DFT results

[r2SCAN] orthorhombic Nb₅B₆ (Cmmm): s11(0 K) = 2.05 1/TPa, s22(0 K) = 2.03 1/TPa, s33(0 K) = 2.45 1/TPa, s12(0 K) = -0.29 1/TPa, s13(0 K) = -0.60 1/TPa, s23(0 K) = -0.54 1/TPa